First-principles data

- GaMn₂Ge in I4mm, tetragonal: r2SCAN E_f -0.04 eV per atom
- PbCdSSe in P3m1, trigonal, fixed CdHgSSe cell: r2SCAN average distance from each atom to its closest neighbor 2.602 Å, average of the 4 shortest interatomic distances from the Pb site 2.767 Å
- wurtzite CdS in P6₃mc, hexagonal, uniaxially strained by +3% along [0001]: optB88-vdW E_strain 4.255 meV per atom, tension-positive uniaxial stress 1.916 GPa
- AuYCaTe₃ in Cmcm, orthorhombic: r2SCAN crystallographic density Dx 6.658 g/cm^3, average distance from each atom to its closest neighbor 2.900 Å, a-axis length 4.282 Å, lattice parameter b 14.47 Å, unit-cell edge length c 11.41 Å, mean Au–neighbor distance (4 nearest neighbors) 2.781 Å